compound	symmetry	system	functional	result
lithium indium molybdenum fluoride (LiIn2MoF6)	#225	-	r2SCAN+U	cell volume per atom 14.5 Å³/atom
Zn2SiO4-III	Pnma	-	G0W0 from r2SCAN, with spin-orbit coupling where it matters, at 300 K	G0W0 hole density-of-states effective mass 2.34 m_e
Al1 Ba2 Bi1 Se2 Te3	#62	-	r²SCAN	K_0 26 GPa
TiSn7O16	Immm	-	r²SCAN	LTC in the direction of easiest heat flow at 300 K from the phonon Boltzmann equation at the r2SCAN level 24.69 W/(m K)
B2 Be1 O4	#7	-	r²SCAN	rigidity modulus 167 GPa; Young's modulus of elasticity 396 GPa
P2S3 (diphosphorus trisulfide)	#14	-	HSE	theoretical E_g 2.80 eV
scandium zinc boride (Sc2ZnB6)	#191	temperature: 300	PET-OMAD, anharmonic (SCPH), on a structure that the potential relaxed and DFT didn't	static ω_min in the supercell (SCPH, ML potential, T = 300 K) 77 cm⁻¹; lowest cell-doubling ω_static (SCPH, 300 K, MLIP) 82 cm⁻¹; lattice anharmonicity σ for thermal plus zero-point displacements at 300 K by SCPH with a machine-learning force field 0.21; vibrational free energy at 300 K from SCPH with a machine-learned potential 66.4 meV per atom; temperature above which the structure is dynamically stable by SCPH with a machine-learning interatomic potential 0.0 K; lattice anharmonicity σ at 300 K (SCPH with a machine-learned force field, zero-point effects omitted) 0.19
Al3 B1 S6	#4	-	r²SCAN	cell volume per atom 18.8 Å³/atom
Mn4Fe intermetallic	#198	-	r²SCAN	formation enthalpy 0.05 eV/atom
Ba4CdSb3O12	Im-3m	-	GGA-PBEsol	mass density 6.96 g cm⁻³; energy above the convex hull of competing phases 1 meV per atom; total density of states (TDOS) at E_F 0.06 per eV per atom
trirutile Al2TeO6	-	-	r²SCAN	rigidity modulus 147 GPa; Young's modulus of elasticity 362 GPa
cobalt molybdenum telluride (CoMoTe4)	#160	-	r2SCAN+rVV10	rigidity modulus 24 GPa; Young's modulus of elasticity 61 GPa
Ca3Hg2Se3	P4/mmm	-	r2SCAN+rVV10, with independent particles	film extinction coefficient at 193 nm 1.50; optical constant n of the film at a wavelength of 193 nm 1.92; absorber thickness for OD = 3 at λ = 193 nm 71 nm
B3 Cu2 I2 N3	#150	-	r2SCAN+rVV10	net spin moment 0.00 Bohr magnetons per atom
LiY3Se4	I4/mmm	gap: HSE06, wavelength: 248, period: 100, width: 30, height: 150	Meep, on r2SCAN	ER of the wire-grid polarizer (WGP) at 248 nm 42.4 dB; wire-grid polarizer transmittance at 248 nm 41 %
Ag1 As4 Ga1 Ge1 Si1	#82	-	r²SCAN	formation enthalpy -0.11 eV/atom